Simulation summary

According to r²SCAN+rVV10, a Hf atom (bonded to 3 N and 5 C) of intact adsorbed HfCp(NMe2)3 on uncovered (100) face of copper (adsorbed at an areal density of 0.99/nm²) has a shortest bond length Hf-N of 2.09 Å, a longest bond length Hf-N of 2.16 Å, a shortest bond length Hf-C of 2.57 Å, a longest bond length Hf-C of 2.59 Å and a height above the adsorbate-free surface's top heavy atom of 2.9 Å.
At the r²SCAN+rVV10 level, a Hf atom (in C4H13HfN2O; bonded to 2 N and O, and to 2 O of the surface) of the adsorbed product of the step O-Hf(NMe2)3* + H2O → O-Hf(NMe2)2(OH)* + HNMe2 (earlier: Hf(NMe2)4 binds at O-H and loses NMe2 as HNMe2) on a-HfO$_2$ (6.7 OH/nm²) (adsorbed at an areal density of 0.84/nm²) (remark: one small patch, and a learned potential made the glass; the product may have lower forms) shows a shortest bond length Hf-N of 2.04 Å, a longest bond length Hf-N of 2.23 Å, a bond length Hf-O of 2.10 Å, a shortest bond length Hf-O (to the surface) of 1.89 Å, a longest bond length Hf-O (to the surface) of 2.18 Å and a height above the adsorbate-free surface's top heavy atom of 0.0 Å.